Calculations on one F atom replacing one O atom in amorphous In-Ga-Zn oxide (In:Ga:Zn atomic ratio 1:3:2) (at an O site with original bond lengths of 1.86 and 1.89 Å (Ga–O) and 2.19 Å (In–O), E_F at the CBM, relative to ½F2 and ½O2) with HISS (remark: a learned potential made the glass; not checked against measurements; one site in one model; includes a lasting rearrangement of the glass) yield an energy of formation for charge state -1 of 0.00 eV.
Calculations on one Cl atom replacing one O atom in amorphous In-Ga-Zn oxide (In:Ga:Zn atomic ratio 5:1:6) (at an O site with original bond lengths of 1.90 and 1.93 Å (Zn–O) and 2.09 Å (In–O), E_F at the CBM, relative to ½Cl2 and ½O2) with HISS (remark: a learned potential made the glass; not checked against measurements; one site in one model; the ion has left its site, so it's more like an interstitial near a neutral vacancy; includes a lasting rearrangement of the glass) yield an energy of formation for charge state -1 of 3.21 eV.
Calculations on CH3CH(CH2)OH(ads) on Co(0001) with rev-vdW-DF2 (remark: this method missed its lab check) yield a formation energy E_f with respect to gaseous CH4, H2O and H2 of 2.09 eV.
Calculations on CHCO(ads) on Ir(111) with optB88-vdW//rev-vdW-DF2 (remark: the same calculation in rev-vdW-DF2 missed its lab check) yield a formation energy E_f with respect to gaseous CH4, H2O and H2 of 2.28 eV.
With optB88-vdW//rev-vdW-DF2, we obtain for Co(CH3C(CH2)CH3)Cl adsorbed on Al/Co-terminated CoAl(110) (remark: the same calculation in rev-vdW-DF2 missed its lab check) a formation energy relative to Co(s), CH4(g), HCl(g) and H2(g) of 1.69 eV.
With r2SCAN meta-GGA, we obtain for amorphous In2O3 with one O atom replaced by Cl (O site with original O–In bond lengths of 2.12, 2.15, 2.17 and 2.47 Å, E_F at the CBM, referenced to ½Cl2 and ½O2) (remark: a learned potential made the glass; not checked against measurements; one site in one model) an energy of formation for charge state +1 of 0.82 eV.
With optB88-vdW//rev-vdW-DF2, we obtain for CHCHC adsorbed on Si-terminated ZrSi2(021) (axes c < a < b) (remark: the same calculation in rev-vdW-DF2 missed its lab check) a ΔE_f [CH4(g)/H2(g) reference] of 2.85 eV.
Calculations on one N atom replacing one O atom in amorphous In-Ga-Zn oxide (In:Ga:Zn atomic ratio 1:4:1) (on the site of the oxygen atom that had bonds of 1.91, 1.92 and 2.44 Å to Ga, Zn and In, E_F at the bottom of the conduction band, with respect to ½N2 and ½O2) with r2SCAN meta-GGA (remark: a learned potential made the glass; not checked against measurements, and a related check on crystals missed; a single hole may be bound too weakly; one site in one model) yield an energy of formation for charge state 0 of 4.30 eV.
Calculations on CH2CHC(O)CHCHC(ads) on Rh(211) with RPBE//rev-vdW-DF2 (remark: the same calculation in rev-vdW-DF2 missed its lab check) yield a formation energy E_f with respect to gaseous CH4, H2O and H2 of 7.84 eV.
With RPBE//rev-vdW-DF2, we obtain for Ti(cyclo[CCHCHCHCH])(N(CH3)2)3 adsorbed on Si-terminated TiSi(210) (axes b < c < a) (remark: the same calculation in rev-vdW-DF2 missed its lab check) a formation energy relative to Ti(s), CH4(g), NH3(g) and H2(g) of 12.29 eV.
Calculations on CH adsorbed on the Ru(0001) surface precovered with 5.9 × 10^14 I atoms/cm² (slab area 1.02 × 10⁻¹⁴ cm² per cell) with optB88-vdW//rev-vdW-DF2 (remark: the same calculation in rev-vdW-DF2 missed its lab check on clean surfaces) yield a ΔE_f [CH4(g)/H2(g) reference] of 0.97 eV and an E_ads − E_ads(clean surface), positive if weaker of 0.48 eV.
With r2SCAN+rVV10//rev-vdW-DF2, we obtain for BCl2(ads) on Cu(111) (remark: the same calculation in rev-vdW-DF2 missed its lab check) a formation energy E_f with respect to gaseous HCl, BH3 and H2 of -2.18 eV.